alpha-WO₃ (P4/nmm, no. 129), neutral missing W atom (v_{W}), calculated in a cell of 32 atoms / GGA-PBE / mean outward relaxation of the nearest neighbours around the defect: 0.051 angstrom / largest displacement of a host atom: 0.279 angstrom
Mg₆ZnO₇ (C2/m, no. 12), neutral missing Mg atom (v_{Mg}) (site 2 of 3), calculated in a cell of 42 atoms / GGA-PBEsol / mean outward relaxation of the nearest neighbours around the defect: 0.132 angstrom / largest displacement of a host atom: 0.174 angstrom
CdBiS₂Br (C2/m, no. 12), neutral missing S atom (v_{S}) (4-fold site), calculated in a cell of 30 atoms / r²SCAN / mean outward relaxation of the nearest neighbours around the defect: -0.086 angstrom / largest displacement of a host atom: 0.335 angstrom
InSb (P3m1, no. 156), neutral missing In atom (v_{In}), calculated in a cell of 36 atoms / GGA-PBE / mean outward relaxation of the nearest neighbours around the defect: -0.352 angstrom / largest displacement of a host atom: 0.436 angstrom